{"compound": "Sb_5/Ge(100)-p(2×2), clean, asymmetric dimers", "system": "lowest-energy structure lying parallel to the surface", "method": "r2SCAN+rVV10", "remark": "may include a change of the surface itself", "smallest Sb-Sb separation within the cluster [Å]": 2.81, "shortest bond length to surface Ge [Å]": 2.62, "net Bader charge of the cluster [e]": 0.18, "Hirshfeld-partitioned net spin moment on the supported cluster [μ_B]": 0.8, "E_adh (vs. isolated cluster at its as-adsorbed geometry, positive if bound) [eV]": 7.81}